First-principles data

the aqueous cleavage of the Sn-O bond of SnF3-OSi(OH)3 (a cluster model of a silicate of Sn) by H3PO4, 3 further explicit waters, etchant at 1 mol/L, a path on which the metal first binds the new group by ωB97M-V/SMD//B3LYP-D4 (remark: this method missed its lab check; the metal has fewer neighbors than in many solids, so may react far more easily than its film; the metal may hold too few waters; ωB97M-V's barriers on metals are below measured ones; forms with a further bridge, which can be much lower, were left out) -> electronic part (gas phase) of the Gibbs activation barrier at 25 °C 33.9 kJ/mol, continuum solvation term of the activation Gibbs energy ΔG‡ at 25 °C 18.8 kJ/mol, zero-point energy contribution to the Gibbs free energy of activation at 25 °C 2.2 kJ/mol, thermal enthalpy contribution to ΔG‡ at 25 °C -1.8 kJ/mol, activation entropy term −TΔS‡ at 25 °C 5.1 kJ/mol